Within r2SCAN meta-GGA, the 121Sb Mössbauer spectrum of Cs2TlSbF6 [R3] is found to have a δ(Sb) relative to InSb of -7.32 mm/s, an electric quadrupole interaction parameter eQV_zz for antimony of 11.74 mm/s, a principal EFG component V_zz at the Sb site of -26.8 ×10²¹ V/m² and a (V_xx − V_yy)/V_zz at the Sb site of 0.00.

Within r2SCAN meta-GGA, the 121Sb Mössbauer spectrum of Ca2AcSbO6 [Pc] is found to have a δ(Sb) relative to InSb of 8.19 mm/s, an electric quadrupole interaction parameter eQV_zz for antimony of 0.78 mm/s, a principal EFG component V_zz at the Sb site of -1.77 ×10²¹ V/m² and a (V_xx − V_yy)/V_zz at the Sb site of 0.77.

The 121Sb Mössbauer spectrum of BiSbTe3 [P21/m] was studied in r2SCAN+rVV10, where its δ(Sb) relative to InSb equals -6.53 mm/s, its electric quadrupole interaction parameter eQV_zz for antimony equals 1.34 mm/s, its principal EFG component V_zz at the Sb site equals -3.05 ×10²¹ V/m² and its (V_xx − V_yy)/V_zz at the Sb site equals 0.71.

The 121Sb Mössbauer spectrum of Au3Sn2Sb2 [C2/m] was studied in r2SCAN+rVV10, where its δ(Sb) relative to InSb equals -1.69 mm/s, its electric quadrupole interaction parameter eQV_zz for antimony equals -4.25 mm/s, its principal EFG component V_zz at the Sb site equals 9.70 ×10²¹ V/m² and its (V_xx − V_yy)/V_zz at the Sb site equals 0.49.